Calculated properties

r²SCAN+rVV10 predicts that Cd$_{2}$CsCl$_{5}$ (Cmcm, No. 63) has a calculated smallest direct band-gap energy E$_{g}$,dir of 3.59 eV.

HSE predicts that CaZrGeO5 (P-1) has a calculated smallest direct band-gap energy E$_{g}$,dir of 5.68 eV and a calculated electronic band gap E$_{g}$ with SOC included of 5.67 eV.

HSE predicts that zinc hexafluoroarsenate (P-1, No. 2) has a calculated smallest direct band-gap energy E$_{g}$,dir of 7.14 eV and a calculated electronic band gap E$_{g}$ with SOC included of 7.03 eV.

HSE gives K3USb2Se6 (C2/m) a calculated smallest direct band-gap energy E$_{g}$,dir of 1.09 eV.

HSE gives barium trimolybdate (P2$_{1}$/c, No. 14) a calculated smallest direct band-gap energy E$_{g}$,dir of 3.81 eV and a calculated electronic band gap E$_{g}$ with SOC included of 3.77 eV.

HSE predicts that perovskite InCoO$_{3}$ (Pnma, No. 62) has a calculated smallest direct band-gap energy E$_{g}$,dir of 3.03 eV and a calculated electronic band gap E$_{g}$ with SOC included of 3.03 eV.

HSE gives IrCuBiO$_{6}$ (Pc, No. 7) a calculated smallest direct band-gap energy E$_{g}$,dir of 1.30 eV.

HSE gives Sn$_{3}$IrS (C2/c, No. 15) a calculated smallest direct band-gap energy E$_{g}$,dir of 0.48 eV, a calculated electronic band gap E$_{g}$ with SOC included of 0.52 eV and a calculated direct gap E$_{g}$,dir with spin-orbit coupling included of 0.57 eV.

r²SCAN gives Hg$_{3}$Se$_{2}$F$_{2}$ (I2$_{1}$3, No. 199) a calculated smallest direct band-gap energy E$_{g}$,dir of 2.20 eV and a calculated electronic band gap E$_{g}$ with SOC included of 2.09 eV.

HSE gives NiCsSbCl$_{6}$ (P312, No. 149) a calculated smallest direct band-gap energy E$_{g}$,dir of 3.45 eV and a calculated electronic band gap E$_{g}$ with SOC included of 3.43 eV.

HSE predicts that SnZnCu$_{2}$Te$_{2}$Se$_{2}$ (C2, No. 5) has a calculated smallest direct band-gap energy E$_{g}$,dir of 0.60 eV, a calculated electronic band gap E$_{g}$ with SOC included of 0.46 eV and a calculated direct gap E$_{g}$,dir with spin-orbit coupling included of 0.46 eV.

r²SCAN predicts that V$_{3}$InBa$_{2}$O$_{11}$ (P2$_{1}$/c, No. 14) has a calculated smallest direct band-gap energy E$_{g}$,dir of 3.58 eV.